Simulation summary

2H-molybdenum(IV) selenide / PBEsol, with HSE06's band energies / p-type weighted mobility μ_p(m_d*/m_0)^(3/2) 130 cm²/(V s) / μ_p in the basal plane of a uniaxial (tetragonal, trigonal or hexagonal) crystal 180 cm²/(V s)
Hf2Si3 (Pmmn), (011) surface / r²SCAN+rVV10 / work function Φ 4.42 eV
Ta2Ni4Pt (C2/m) / Meep, on r²SCAN / wire grid polarizer contrast ratio at 365 nm 41.4 dB / 365 nm transmittance as a wire-grid polarizer 64 %
Zn3BeSi2O8 (R3) / fully quasi-harmonic phonons in HSE06 (with r²SCAN's k-mesh correction) / average linear thermal expansion coefficient at room temperature (HSE06, full QHA) 2.2 ppm/°C
YTe2S (Cmcm) / r²SCAN+rVV10 / mean atomic volume 26.7 A^3/atom
K2(NO3)(N3) (Pmn2_1) / r²SCAN+rVV10 / bulk modulus 30 GPa
Cu2ZnSiSe2S2 (C2) / r2SCAN / theoretical density 4.73 g/cm3 / energy relative to the most stable decomposition products 10 meV/atom / cohesion energy 3.69 eV/atom
MgAl2Si4C6 (P-3m1) / r2SCAN / theoretical minimum vertical gap between the valence and conduction bands 3.03 eV
Co4Cr2O9 (P321) / HSE06 / theoretical minimum vertical gap between the valence and conduction bands 3.46 eV
LiNb2O4 (Pnnm) / r2SCAN (remark: the magnetic order is undecided) / largest atom-resolved magnetic moment 0.04 Bohr magnetons / magnetisation μ_0M 0.03 T / Fermi-level spin polarization magnitude 44 % / energy of the lowest non-ferromagnetic order relative to the ferromagnetic state 0.0 meV per magnetic atom
Y4CON2 (R-3m) / r2SCAN / E_f -1.92 eV/atom
L12 CrNi3 / r2SCAN / mean atomic volume 11.0 A^3/atom